crystal & space group & system & functional & remark & complete disordering temperature (MLIP-based cluster expansion) [K] \\
\hline
CaCu2Si2 & No. 139 & pair: Cu Si & PET-MAD, in a cluster expansion on structures that the potential relaxed and DFT didn't & or higher & 4000 \\
B2NbRh2 & No. 144 & pair: Nb Rh & PET-MAD, in a cluster expansion on structures that the potential relaxed and DFT didn't & or higher & 4000 \\
AsBaMgSb & No. 139 & pair: As Sb & PET-MAD, in a cluster expansion on structures that the potential relaxed and DFT didn't & or higher & 4000 \\